{"formula": "CsGeBrCl2", "sg": "Cm, monoclinic", "xc": "SCAN", "remark": "doubtful: it includes the strain energy of another functional's geometry", "formation energy [eV per atom]": -1.49}
{"formula": "zinc-blende GaSb", "xc": "PBE", "volume [Å³ per atom]": 30.0}
{"formula": "ScIn2GaN4", "sg": "P3m1, trigonal", "case": "Sn replacing Ga, substitution level 1/4", "xc": "LDA", "computed widest gap near the Fermi level [eV]": 0.450, "computed gap between filled and empty levels [eV]": 0.000}
{"formula": "ScGaAlN3 (0 1 0)", "sg": "Imm2, orthorhombic", "case": "8.7 Å thin film", "xc": "r2SCAN", "remark": "doubtful: it includes the strain energy of another functional's geometry", "surface energy [J/m²]": 1.09}
{"formula": "Ta (0 0 1)", "sg": "Pm-3n, cubic", "case": "3.3 Å thin film", "xc": "revPBE", "remark": "doubtful: it includes the strain energy of another functional's geometry", "surface energy [J/m²]": 2.65, "observed": "Ta (Im-3m): mean surface energy 2.5 J/m² (solid at melting point)"}
{"formula": "MoRu (11-20)", "sg": "P-6m2, hexagonal", "case": "9.6 Å thin film", "xc": "PBEsol", "mean distance to the nearest neighbour [Å]": 2.583, "distance between the film's outermost nuclei [Å]": 7.958, "shortest distance between two atoms [Å]": 2.538}
{"formula": "IrPtAl3", "sg": "P3m1, trigonal", "xc": "MACE-MPA-0 (machine-learned potential)", "formation energy [eV per atom]": -0.92}
{"formula": "Ni3Sn2Sb2 (1 1 0)", "sg": "C2/m, monoclinic", "case": "11.3 Å thin film", "xc": "SevenNet-l3i5 (machine-learned potential)", "surface energy [J/m²]": 0.71}
{"formula": "B1 MgSe (1 1 0)", "case": "9.7 Å thin film", "xc": "r2SCAN+D3(BJ)", "ionization potential [eV]": 4.97}
{"formula": "Ga3AsSb2", "sg": "I-4m2", "xc": "r2SCAN", "lattice constant a [Å]": 4.237, "lattice constant c [Å]": 17.90}
{"formula": "α-Sn (1 1 0)", "case": "hydrogen-terminated film, 9.4 Å thick", "xc": "r2SCAN+rVV10", "electron affinity [eV]": 4.10}
{"formula": "Ti2Co2SbAs", "sg": "P-4m2", "xc": "PBE", "remark": "doubtful", "static dielectric constant": 31.6}